Computed values

Calculations on initially clean Ir(111) after adsorption of 5.2 F atoms per nm² (simulation cell with a 0.76 nm² cross-section parallel to the surface) with r²SCAN+rVV10 (remark: from a provisional projection) yield a mean F-Ir ICOHP for added F bonded to 1 Ir of -4.08 eV and an avg. F-Ir bond order from ICOBI, added F on 1 Ir of 0.47.